compound, symmetry, case, functional, work function φ [eV]
MoRu2Al(110), Fm-3m, film thickness 6.4 Å, DFT-PBEsol, 4.8